First-principles data

formula, system, method, d_P–Se (4 nearest Se) [Å], longitudinal force constant Φ_L(P–Se) for the 4 Se atoms nearest to P [eV/Å²]
sphalerite zinc selenide, "substitutional P impurity at the Zn site, q = +1", r²SCAN, 2.53, 2.0